Simulation summary

When LaAlSe$_3$ [I$\bar{4}$m2] is calculated with PBE+D3(BJ), the theoretical band gap is 0.00 eV.
We ran PBEsol on La3NaAu2O6 [C2/m] (remark: doubtful) and found that its mean electron effective mass is 1.12 electron masses.